{"formula": "Au2Ge (gold germanide)", "sg": "Pbcn", "case": "(1 0 0) slab", "xc": "r²SCAN", "work function [eV]": 4.79}
{"formula": "Ti2NiSi2 (titanium nickel silicide)", "sg": "C2/m", "case": "(1 0 -1) slab, no spin", "xc": "r²SCAN", "work function [eV]": 3.99}
{"formula": "NbRh intermetallic", "sg": "P4/mmm", "case": "(1 1 0) slab", "xc": "r²SCAN", "work function [eV]": 4.37}
{"formula": "Ta2Al3 intermetallic", "sg": "C2/m", "case": "(3 1 -2) slab", "xc": "r²SCAN", "work function [eV]": 4.32}
{"formula": "Sc2RuAl3", "sg": "P63/mmc", "case": "(10-10) surface", "xc": "PBEsol", "work function [eV]": 3.57}
{"formula": "Ni5Ge3 (nickel germanide)", "sg": "C2/c", "case": "(0 1 1) slab, no spin", "xc": "r²SCAN", "work function [eV]": 4.84}
{"formula": "K3Mn2O8 (potassium manganese oxide)", "sg": "R-3m", "case": "(10-11) slab", "xc": "r²SCAN", "work function [eV]": 3.90}
{"formula": "B20 TcSi", "case": "(1 1 0) slab", "xc": "r²SCAN", "work function [eV]": 4.97}